First-principles data

- 4H-SiC [P63mc], Cl on C's site next to P on C's site, 4H polytype, charge -1, C1 symmetry, local vibrational mode: the highest of 2, in a phonon gap: r2SCAN meta-GGA fraction of the mode's kinetic energy localized on the defect's P atom 0.45, fraction of the mode's kinetic energy on a Si atom 2.09 Å from the defect's P atom 0.18, fraction of the mode's kinetic energy on a Si atom 2.12 Å from the defect's P atom (larger fraction of 2 such atoms) 0.08, mode KE fraction on one Si at 2.12 Å from defect P (lower of 2 values) 0.04, fraction of the mode's kinetic energy on a Si atom 2.15 Å from the defect's P atom 0.03, angle of the mode eigenvector to the crystallographic c axis at the defect's phosphorus atom 64 degrees
- α-quartz silica, H–vacancy defect pair (H_i–V_Si), charge -1, C1 symmetry, local vibrational mode: the 3rd highest of 3, mainly a stretch of O-O, in a phonon gap: r2SCAN meta-GGA (remark: may depend on the cell's size and k-points) normalised kinetic energy distribution (KED) weight in the mode for a neighbouring O atom 1.49 Å away from the defect's O 0.44, fraction of the mode's kinetic energy localized on the defect's O atom 0.41, fraction of the mode's kinetic energy on a Si atom 1.71 Å from the defect's O atom 0.05, angle of the mode eigenvector to the crystallographic c axis at the defect's oxygen atom 32 degrees
- α-aluminum oxide [R-3c, no. 167], H–H defect pair (H_i–H_i), charge +2, C1 symmetry, local vibrational mode: the 3rd highest of 6, a bend or wag of H across its bond to O: r2SCAN meta-GGA KE(H)/KE(mode) for one of the defect's two H atoms 0.86, mode kinetic energy fraction on the second of the defect's two H atoms 0.09, normalized kinetic energy distribution (KED) weight in the mode for a neighboring O atom 0.99 Å away from the defect's H 0.03, inclination to the c axis of the motion of one atom of the defect's hydrogen pair 56 degrees
- ferroelectric orthorhombic hafnia, H–F defect pair (H_i–F_O), charge 0, at a 3-fold site of O, C1 symmetry, local vibrational mode: the highest of 3: r2SCAN meta-GGA fraction of the mode's kinetic energy localized on the defect's H atom 0.98
- gallium nitride, F interstitial (F_i), charge -1, C3v symmetry, local vibrational mode: the highest of 4 found about its light atoms, mostly of atoms other than the defect's F: r2SCAN meta-GGA (remark: further local modes may be missing) normalized kinetic energy distribution (KED) weight in the mode for a neighboring N atom 2.30 Å away from the defect's F 0.37, fraction of the mode's kinetic energy on an N atom 2.31 Å from the defect's F (larger fraction of 2 such atoms) 0.27, kinetic energy distribution (KED) fraction for the more weakly contributing of 2 N atoms located 2.31 Å from the defect F 0.24, fraction of the mode's kinetic energy localized on the defect's F atom 0.04
- silicon, F–Au defect pair (F_i–Au_Si), charge -1, C1 but nearly Cs symmetry, local vibrational mode: the only one, mainly a stretch of Si-F: r2SCAN meta-GGA fraction of the mode's kinetic energy localized on the defect's F atom 0.62, fraction of the mode's kinetic energy on a Si atom 1.63 Å from the defect's F atom 0.38, angle of the mode eigenvector to a ⟨110⟩ axis at the defect's fluorine atom 16 degrees
- IGZO [P2/m, no. 10], H–F defect pair (H_i–F_i), Ga and Zn ordered in rows, charge 0, C1 symmetry, local vibrational mode: the 4th highest of 6, mostly of atoms other than the defect's H and F: r2SCAN meta-GGA fraction of the mode's kinetic energy on an O atom 2.31 Å from the defect's F (larger fraction of 2 such atoms) 0.77, fraction of the mode's kinetic energy localized on the defect's F atom 0.08, kinetic energy distribution (KED) fraction for the more weakly contributing of 2 O atoms located 2.31 Å from the defect F 0.04
- beta-silicon nitride, C–C defect pair (C_Si–C_N), charge +2, C1 but nearly Cs symmetry, local vibrational mode: the highest of 3, shared by the defect's C and C: r2SCAN meta-GGA fraction of the mode's kinetic energy on the defect C atom that is closer to its nearest N 0.61, fraction of the mode's kinetic energy on the defect C atom that is farther from its nearest N 0.21, fraction of the mode's kinetic energy on an N atom 1.37 Å from the defect's C (larger fraction of 2 such atoms) 0.08, kinetic energy distribution (KED) fraction for the more weakly contributing of 2 N atoms located 1.37 Å from the defect C 0.07, polar angle θ of the displacement relative to c (defect C with the smaller minimum C–N distance) 89 degrees
- β-Ga2O3 [C2/m], C on O's site next to Sn on Ga's site, charge -1, at a 4-fold site of O and a 6-fold site of Ga, C1 symmetry, local vibrational mode: the only one, mainly a stretch of Ga-C: r2SCAN meta-GGA fraction of the mode's kinetic energy localized on the defect's C atom 0.89, fraction of the mode's kinetic energy on a Ga atom 1.87 Å from the defect's C atom 0.04